DFT results

Q: What does HSE06 on r2SCAN geometries give for an O atom (bonded to 1 In, 1 Ga and 2 Zn at 1.82 to 2.37 Å) in amorphous In-Ga-Zn oxide (In:Ga:Zn = 1:2:1) (defect-free, quenched sample 3) (remark: such values missed their lab check; a learned potential made the glass)?
A: The ¹⁷O quadrupole coupling C_Q (eQV_zz/h) is 3.75 MHz.

Q: What does LAK on r2SCAN geometries give for an O atom (bonded to 3 In and 1 Ga; 3.66 Å from the defect) at an O vacancy holding two H (charge +2; as one H on metal and a hydroxyl; the missing O was bonded to 1 In, 1 Ga and 2 Zn; nearest metals Zn at 1.7 Å, Ga at 2.0 Å, Zn at 2.1 Å, In at 3.0 Å and Ga at 3.4 Å) in amorphous In-Ga-Zn oxide (In:Ga:Zn = 3:1:2) (remark: such values missed their lab check; a learned potential made the glass; includes a lasting rearrangement of the glass)?
A: The ¹⁷O quadrupole coupling C_Q (eQV_zz/h) is -2.47 MHz.

Task: estimate the HSE06 on r2SCAN geometries result for an O atom (bonded to 2 In and 1 Zn; 3.43 Å from the defect) at interstitial H (charge -1; as a hydroxyl; nearest metals In at 2.6 Å, In at 2.8 Å, Zn at 2.8 Å, In at 2.9 Å and Zn at 3.0 Å) in amorphous In-Ga-Zn-O (In:Ga:Zn = 4:2:3) (remark: such values missed their lab check; a learned potential made the glass; it may ionize in a larger cell; metals trap two of the electrons, and in HSE06 such forms are almost never as stable as charge +1).
Answer: ¹⁷O quadrupole coupling C_Q (eQV_zz/h) 5.12 MHz

Q: What does r²SCAN give for an O atom (bonded to 3 In and 1 Zn at 1.95 to 2.30 Å) in amorphous In-Ga-Zn-O (In:Ga:Zn = 5:1:6) (defect-free, quenched sample 1) (remark: such values missed their lab check; a learned potential made the glass)?
A: The ¹⁷O quadrupole coupling C_Q (eQV_zz/h) is 2.87 MHz and the electric field gradient asymmetry parameter is 0.60.

Q: What does LAK on r2SCAN geometries give for an O atom (bonded to 1 In, 1 Ga and 2 Zn; 3.37 Å from the defect) at an O vacancy holding one H (charge -1; as H on metal; the missing O was bonded to 1 In, 1 Ga and 2 Zn; nearest metals Zn at 1.7 Å, Zn at 1.8 Å, Ga at 1.8 Å, In at 2.6 Å and Zn at 3.3 Å) in amorphous phase of InGaZnO4 (270 K/ps quench) (remark: such values missed their lab check; a learned potential made the glass; it may ionize in a larger cell; metals trap two of the electrons, and in HSE06 such forms are almost never as stable as charge +1)?
A: The ¹⁷O quadrupole coupling C_Q (eQV_zz/h) is 3.03 MHz.

Task: estimate the r²SCAN result for an O atom (bonded to 3 Ga at 1.83 to 1.96 Å) in amorphous In-Ga-Zn-O (In:Ga:Zn = 1:3:2) (defect-free, quenched sample 1) (remark: such values missed their lab check; a learned potential made the glass).
Answer: ¹⁷O quadrupole coupling C_Q (eQV_zz/h) 4.40 MHz and electric field gradient asymmetry parameter 0.51

Q: What does LAK on r2SCAN geometries give for an O atom (bonded to 2 Ga and 1 Zn; to 2 Ga and 2 Zn without the defect; 2.71 Å from the defect) at an O vacancy holding two H (charge 0; as two H on metals; the missing O was bonded to 2 Ga and 1 Zn; nearest metals Ga at 1.7 Å, Zn at 1.9 Å, Ga at 2.9 Å, Zn at 3.4 Å and Zn at 3.6 Å) in amorphous Ga-Zn oxide (Ga:Zn = 1:5) (remark: such values missed their lab check; a learned potential made the glass; includes a lasting rearrangement of the glass)?
A: The ¹⁷O quadrupole coupling C_Q (eQV_zz/h) is 5.48 MHz.

Task: estimate the r²SCAN result for an O atom (bonded to 3 Ga at 1.85 to 1.94 Å) in amorphous Ga2O3 (defect-free, quenched sample 2) (remark: such values missed their lab check; a learned potential made the glass).
Answer: ¹⁷O quadrupole coupling C_Q (eQV_zz/h) 5.45 MHz and electric field gradient asymmetry parameter 0.33

Task: estimate the LAK on r2SCAN geometries result for an O atom (neighbours Ga at 1.86 Å (which has 5 O), Zn at 1.93 Å (4 O), Zn at 1.95 Å (5 O); 3.22 Å from the defect) at an O vacancy (charge +2; the missing O was bonded to 1 Ga and 3 Zn; nearest metals Ga at 2.5 Å, Zn at 2.6 Å, Zn at 2.7 Å, Zn at 2.8 Å and Ga at 3.6 Å) in amorphous GaZnO_x (Ga/Zn = 1/1) (remark: such values missed their lab check; a learned potential made the glass; includes a lasting rearrangement of the glass).
Answer: ¹⁷O quadrupole coupling C_Q (eQV_zz/h) -2.73 MHz and electric field gradient asymmetry parameter 0.34

Q: What does HSE06 on r2SCAN geometries give for an O atom (bonded to 1 In and 3 Zn at 1.94 to 2.40 Å) in amorphous InZnO_x (In/Zn = 1/3) (defect-free, quenched sample 2) (remark: such values missed their lab check; a learned potential made the glass; the sign means little, as η is near 1)?
A: The ¹⁷O quadrupole coupling C_Q (eQV_zz/h) is 1.31 MHz.

Task: estimate the LAK on r2SCAN geometries result for an O atom (bonded to 3 In; 3.68 Å from the defect) at an O vacancy (charge +2; the missing O was bonded to 2 In and 1 Ga; nearest metals Ga at 1.9 Å, In at 2.2 Å, In at 2.2 Å, In at 3.4 Å and In at 3.8 Å) in amorphous In-Ga-Zn oxide (In:Ga:Zn = 3:1:1) (remark: such values missed their lab check; a learned potential made the glass; includes a lasting rearrangement of the glass).
Answer: ¹⁷O quadrupole coupling C_Q (eQV_zz/h) 3.87 MHz

Task: estimate the r²SCAN result for an O atom (bonded to 1 In and 3 Zn; 2.88 Å from the defect) at an O vacancy (charge 0; the missing O was bonded to 2 In and 2 Zn; nearest metals In at 1.4 Å, Zn at 1.8 Å, Zn at 2.6 Å, In at 2.6 Å and Zn at 3.1 Å) in amorphous In-Ga-Zn oxide (In:Ga:Zn = 5:1:3) (remark: such values missed their lab check; a learned potential made the glass).
Answer: ¹⁷O quadrupole coupling C_Q (eQV_zz/h) -1.58 MHz and electric field gradient asymmetry parameter 0.66

Q: What does LAK on r2SCAN geometries give for an O atom (bonded to 4 In; 3.33 Å from the defect) at an O vacancy (charge 0; the missing O was bonded to 4 In; nearest metals In at 1.6 Å, In at 2.1 Å, In at 2.1 Å and In at 2.7 Å) in amorphous In2O3 (remark: such values missed their lab check; a learned potential made the glass; it may ionize in a larger cell)?
A: The ¹⁷O quadrupole coupling C_Q (eQV_zz/h) is 1.69 MHz.

Q: What does r²SCAN give for an O atom (bonded to 1 In and 3 Zn at 1.97 to 2.25 Å) in amorphous In-Ga-Zn oxide (In:Ga:Zn = 1:1:2) (defect-free, quenched sample 3) (remark: such values missed their lab check; a learned potential made the glass)?
A: The ¹⁷O quadrupole coupling C_Q (eQV_zz/h) is -4.63 MHz and the electric field gradient asymmetry parameter is 0.72.

Q: What does HSE06 on r2SCAN geometries give for an O atom (bonded to 3 In and 1 Ga at 1.91 to 2.25 Å) in amorphous InGaO_x (In/Ga = 1/1) (defect-free, quenched sample 1) (remark: such values missed their lab check; a learned potential made the glass)?
A: The ¹⁷O quadrupole coupling C_Q (eQV_zz/h) is 3.08 MHz.

Q: What does r²SCAN give for an O atom (bonded to 1 In and 2 Zn; 3.84 Å from the defect) at interstitial H (charge -1; as a hydroxyl; nearest metals Zn at 2.5 Å, Zn at 2.6 Å, Zn at 2.7 Å, In at 2.8 Å and Zn at 3.0 Å) in amorphous InZnO_x (In/Zn = 1/1) (remark: such values missed their lab check; a learned potential made the glass; it may ionize in a larger cell; metals trap two of the electrons, and in HSE06 such forms are almost never as stable as charge +1; includes a lasting rearrangement of the glass)?
A: The ¹⁷O quadrupole coupling C_Q (eQV_zz/h) is 3.23 MHz and the electric field gradient asymmetry parameter is 0.51.

Q: What does HSE06 on r2SCAN geometries give for an O atom (bonded to 3 In; 3.95 Å from the defect) at interstitial H (charge -1; as a hydroxyl; nearest metals In at 2.6 Å, Ga at 2.7 Å, In at 2.7 Å, In at 2.7 Å and In at 2.8 Å) in amorphous In-Ga-Zn-O (In:Ga:Zn = 10:1:1) (remark: such values missed their lab check; a learned potential made the glass; it may ionize in a larger cell; metals trap two of the electrons, and in HSE06 such forms are almost never as stable as charge +1)?
A: The ¹⁷O quadrupole coupling C_Q (eQV_zz/h) is 6.09 MHz.

Q: What does r²SCAN give for an O atom (bonded to 3 In and 1 Zn; 3.51 Å from the defect) at interstitial H (charge -1; as a hydroxyl; nearest metals Zn at 2.3 Å, Zn at 2.4 Å, In at 2.5 Å, In at 2.7 Å and In at 3.3 Å) in amorphous In-Ga-Zn-O (In:Ga:Zn = 2:1:2) (remark: such values missed their lab check; a learned potential made the glass; metals trap two of the electrons, and in HSE06 such forms are almost never as stable as charge +1; includes a lasting rearrangement of the glass)?
A: The ¹⁷O quadrupole coupling C_Q (eQV_zz/h) is -2.89 MHz and the electric field gradient asymmetry parameter is 0.30.

Task: estimate the LAK on r2SCAN geometries result for an O atom (bonded to 2 Ga and 1 Zn; 3.78 Å from the defect) at an O vacancy holding two H (charge +2; as one H on metal and a hydroxyl; the missing O was bonded to 1 Ga and 3 Zn; nearest metals Ga at 1.7 Å, Zn at 2.0 Å, Zn at 2.1 Å, Zn at 2.4 Å and Ga at 3.3 Å) in amorphous In-Ga-Zn-O (In:Ga:Zn = 1:3:6) (remark: such values missed their lab check; a learned potential made the glass; includes a lasting rearrangement of the glass; the sign means little, as η is near 1).
Answer: ¹⁷O quadrupole coupling C_Q (eQV_zz/h) -4.39 MHz

Q: What does HSE06 on r2SCAN geometries give for an O atom (bonded to 2 In and 1 Ga; 3.99 Å from the defect) at interstitial H (charge +1; as a hydroxyl; nearest metals In at 2.6 Å, In at 2.6 Å, In at 2.7 Å, In at 3.2 Å and In at 3.5 Å) in amorphous In-Ga-Zn-O (In:Ga:Zn = 4:1:1) (remark: such values missed their lab check; a learned potential made the glass; the structure isn't a minimum in HSE06)?
A: The ¹⁷O quadrupole coupling C_Q (eQV_zz/h) is 5.21 MHz.

Task: estimate the LAK on r2SCAN geometries result for an O atom (bonded to 2 In and 1 Ga at 1.83 to 2.17 Å) (the lower in coupling of 2 such) in amorphous In-Ga oxide (In:Ga = 3:1) (defect-free, quenched sample 2) (remark: such values missed their lab check; a learned potential made the glass).
Answer: ¹⁷O quadrupole coupling C_Q (eQV_zz/h) 4.24 MHz